{"compound": "GaAl3O6", "space_group": "R3", "system": "point defect Si_Al (site 1 of 3), 1 in 12", "method": "PBEsol", "lattice constant a [Å]": 4.848, "lattice constant c [Å]": 13.14, "mean distance from the doped site to its 6 nearest neighbours [Å]": 1.814, "change in volume per atom [%]": 0.807}
{"compound": "TaC", "space_group": "I4/mmm", "system": "B substituting for C, under -1.6% of biaxial strain in the (001) plane, 1 in 16", "method": "PBE", "lattice constant a [Å]": 3.116, "lattice constant c [Å]": 4.507, "mean distance from the doped site to its 6 nearest neighbours [Å]": 2.226, "change in volume per atom [%]": 0.314}